Calculated properties

1. C3H11NO7P2Zn in #2: r²SCAN+rVV10 E_f -1.0 eV atom⁻¹
2. SnTa4 in #12: DFT (r2SCAN) C_abs/V of a small sphere in water (400–700 nm) 11 μm²/μm³, C_abs/V of a small sphere in water (700–1350 nm) 4.1 μm²/μm³
3. Ge2SiF8 in #12: r²SCAN+rVV10 volumetric mass density 3.39 g/cm^3
4. Ca3In2N4 in C2/c: DFT (r2SCAN) mean Bader atomic volume of calcium 12.7 Å³, mean Bader atomic volume of indium 15.6 Å³, mean Bader atomic volume of nitrogen 17.9 Å³
5. KNa2Mg2H7 in I4/mmm: r²SCAN+rVV10 average K Bader charge 0.77 e, average Na Bader charge 0.86 e, average Mg Bader charge 1.65 e, average H Bader charge -0.83 e
6. Fr2TlFeF6 in Fm-3m: hybrid DFT (HSE06) maximum absolute local magnetic moment on Fe (atomic-sphere integration) 4.12 Bohr magnetons
7. SnAu5 in #2: DFT (r2SCAN) 5d orbital population per Au atom (occupied states) 9.7, band center ε_5d − E_F of occupied Au states -4.53 eV, 5s orbital population per Sn atom (occupied states) 1.7, band center ε_5s − E_F of occupied Sn states -7.38 eV, 5p orbital population per Sn atom (occupied states) 2.8, band center ε_5p − E_F of occupied Sn states -4.37 eV
8. GaIr3Sc4 in #123: DFT (r2SCAN) density of electronic states at ε_F 0.38 per eV per atom
9. CoFe3 in #12: DFT (r2SCAN) Fe 3d PDOS at E_F (states/eV/Fe atom) 0.30, Co 3d PDOS at E_F (states/eV/Co atom) 0.20
10. Ni9ZrHf2 in #123: DFT (r2SCAN) density of electronic states at ε_F 0.18 per eV per atom
11. Bi2Mg5EuSb2 in #164: r²SCAN+rVV10 mean Bader atomic volume of europium 22.4 Å³, mean Bader atomic volume of magnesium 7.9 Å³, mean Bader atomic volume of bismuth 56.8 Å³, mean Bader atomic volume of antimony 53.8 Å³
12. Ga2RaSb2O7 in #155: DFT (r2SCAN) minimum Ga–O interatomic distance 1.79 Å, minimum Sb–O interatomic distance 1.96 Å, minimum Ra–O interatomic distance 2.86 Å